{"compound": "clean InAs(001)-β2(2×4)", "system": "neutral Zn atom on In's site, 2.96 nm² cell", "method": "RPBE//r2SCAN+rVV10", "remark": "r2SCAN+rVV10 missed its lab check; a carrier lies partly on the slab's underside; may include the trapping of the dopant's carrier", "energy change on moving the atom from the sixth atomic layer to a fourfold second-layer site, negative if favourable [eV]": 0.27, "segregation energy L6 → L2 (3-fold), negative = favourable [eV]": -0.08, "segregation energy from layer 6 to layer 4, negative if favorable [eV]": -0.02}